Calculated properties

| crystal | system | method | minimum Ir–As interatomic distance in charge state +2 [Å] | off-center displacement of Ir (charge state +2) [Å] | minimum Ir–As interatomic distance in charge state +1 [Å] | off-center displacement of Ir (charge state +1) [Å] | minimum Ir–As interatomic distance in charge state 0 [Å] | off-center displacement of Ir (charge state 0) [Å] |
|---|---|---|---|---|---|---|---|---|
| CuAu-I Ga$_{0.5}$Al$_{0.5}$As | iridium-on-aluminum substitution ($\mathrm{Ir_{Al}}$), ordered phase of the alloy | HSE06 | 2.36 | 0.05 | 2.38 | 0.06 | 2.38 | 0.23 |